First-principles data

Q: What does B3LYP-D4/C-PCM with 12 explicit outer waters give for [WO2(C2H4O2)(OH)2(H2O)] in aqueous solution (octahedral, singlet, ligand bound by 1 carboxyl O, protonated at carboxyl O; ligand, in any protonation state: acetate)?
A: The mean bond length from W to the ligand's carboxyl O is 2.464 Å, the mean bond length from W to oxo is 1.751 Å, the mean bond length from W to hydroxide is 1.923 Å, the mean bond length from W to water is 2.219 Å, the number of hydrogen bonds donated to the outer waters is 4 and the number of hydrogen bonds accepted from the outer waters is 3.